Simulation summary

orthorhombic RbCuO2 in Cmcm, no. 63, (1 1 0) slab, outermost layer Rb, subsurface 2 O, from the bulk band edges
functional: HSE06
ionization energy: 4.72 eV

antiperovskite Ca3SnO, (2 1 0) slab, outermost layer CaSn, subsurface Ca2O, from the bulk band edges
functional: HSE06
ionization energy: 3.21 eV

tetragonal CuAl3P2Se2 in P-4m2, no. 115, (1 1 4) slab, outermost layer CuAl3P2Se2, subsurface CuAl3P2Se2, from the bulk band edges
functional: r2SCAN
ionization energy: 5.07 eV

CsCuS4 in P212121, (001) surface, ending in Cs over S, from the bulk band edges
functional: r2SCAN+rVV10
ionization energy: 3.89 eV

Ca2NiRuO6 in C2/m, (001) surface, ending in Ni over O, from the bulk band edges
functional: r2SCAN
ionization energy: 4.24 eV

rock-salt PbPo, (1 1 1) slab, outermost layer half a plane of Po, subsurface Pb, from the bulk band edges
functional: HSE06
ionization energy: 5.03 eV

monoclinic SmCuS2 in P2_1/c, no. 14, (0 0 1) slab, outermost layer half a plane of S, subsurface Cu, from the bulk band edges
functional: r2SCAN
remark: 4f levels left out
ionization energy: 5.29 eV

tetragonal Tb2Ti2O5S2 in I4/mmm, no. 139, (0 0 1) slab, outermost layer S, subsurface Tb, from the bulk band edges
functional: HSE06
remark: 4f levels left out
ionization energy: 6.83 eV